Computed values

Formula & Space group & Theory & Result \\
\hline
Sc2Mn2Sn2C & C2/m & r²SCAN & Fermi-level DOS projected onto Sc 3d orbitals (per eV per Sc atom) 0.43; Fermi-level DOS projected onto Mn 3d orbitals (per eV per Mn atom) 0.42; Fermi-level DOS projected onto Sn 5s orbitals (per eV per Sn atom) 0.037; Fermi-level DOS projected onto Sn 5p orbitals (per eV per Sn atom) 0.27; Fermi-level DOS projected onto C 2p orbitals (per eV per C atom) 0.095 \\
DyMn2Si2 & I4/mmm & r²SCAN & Fermi-level DOS projected onto Dy 5d orbitals (per eV per Dy atom) 0.31; Fermi-level DOS projected onto Mn 3d orbitals (per eV per Mn atom) 0.59; Fermi-level DOS projected onto Si 3p orbitals (per eV per Si atom) 0.10 \\
V4CoIr3 & I4/mmm & r²SCAN & Fermi-level DOS projected onto V 3d orbitals (per eV per V atom) 1.01; Fermi-level DOS projected onto Co 3d orbitals (per eV per Co atom) 0.65; Fermi-level DOS projected onto Ir 5d orbitals (per eV per Ir atom) 0.37 \\
Hf4CN3 & R-3m & r²SCAN & Fermi-level DOS projected onto Hf 5d orbitals (per eV per Hf atom) 0.41; Fermi-level DOS projected onto C 2p orbitals (per eV per C atom) 0.090; Fermi-level DOS projected onto N 2p orbitals (per eV per N atom) 0.10 \\
Sc₃Co₇Al₂ & R3̄m, no. 166 & r²SCAN & Fermi-level DOS projected onto Sc 3d orbitals (per eV per Sc atom) 0.42; Fermi-level DOS projected onto Co 3d orbitals (per eV per Co atom) 0.84; Fermi-level DOS projected onto Al 3p orbitals (per eV per Al atom) 0.21 \\
BaYTe₂ & R3m, no. 160 & r²SCAN+rVV10 & Fermi-level DOS projected onto Ba 5d orbitals (per eV per Ba atom) 1.10; Fermi-level DOS projected onto Y 4d orbitals (per eV per Y atom) 1.17; Fermi-level DOS projected onto Te 5s orbitals (per eV per Te atom) 0.006; Fermi-level DOS projected onto Te 5p orbitals (per eV per Te atom) 0.063 \\
Bi2NiTeO8 & Cmmm & r²SCAN+U & Fermi-level DOS projected onto Bi 6s orbitals (per eV per Bi atom) 0.32; Fermi-level DOS projected onto Bi 6p orbitals (per eV per Bi atom) 0.014; Fermi-level DOS projected onto Ni 3d orbitals (per eV per Ni atom) 0.064; Fermi-level DOS projected onto Te 5s orbitals (per eV per Te atom) 0.013; Fermi-level DOS projected onto Te 5p orbitals (per eV per Te atom) 0.036; Fermi-level DOS projected onto O 2p orbitals (per eV per O atom) 0.19 \\
Y₆Mg₅Au & Cmmm, no. 65 & r²SCAN & Fermi-level DOS projected onto Y 4d orbitals (per eV per Y atom) 1.21; Fermi-level DOS projected onto Au 5d orbitals (per eV per Au atom) 0.12 \\
LiCuPtO₄ & Imma, no. 74 & r²SCAN+U & Fermi-level DOS projected onto Cu 3d orbitals (per eV per Cu atom) 0.28; Fermi-level DOS projected onto Pt 5d orbitals (per eV per Pt atom) 0.66; Fermi-level DOS projected onto O 2p orbitals (per eV per O atom) 0.41 \\
ScAlSi₂ & I4̄m2, no. 119 & r²SCAN & Fermi-level DOS projected onto Sc 3d orbitals (per eV per Sc atom) 0.46; Fermi-level DOS projected onto Al 3p orbitals (per eV per Al atom) 0.068; Fermi-level DOS projected onto Si 3p orbitals (per eV per Si atom) 0.32 \\
Mn₂CrO₆ & P3̄1m, no. 162 & r²SCAN+U & Fermi-level DOS projected onto Mn 3d orbitals (per eV per Mn atom) 0.068; Fermi-level DOS projected onto Cr 3d orbitals (per eV per Cr atom) 0.57; Fermi-level DOS projected onto O 2p orbitals (per eV per O atom) 0.25 \\
Y₂Ni₄Ge₃P & P4mm, no. 99 & r²SCAN & Fermi-level DOS projected onto Y 4d orbitals (per eV per Y atom) 0.58; Fermi-level DOS projected onto Ni 3d orbitals (per eV per Ni atom) 0.65; Fermi-level DOS projected onto Ge 4s orbitals (per eV per Ge atom) 0.037; Fermi-level DOS projected onto Ge 4p orbitals (per eV per Ge atom) 0.30; Fermi-level DOS projected onto P 3p orbitals (per eV per P atom) 0.19 \\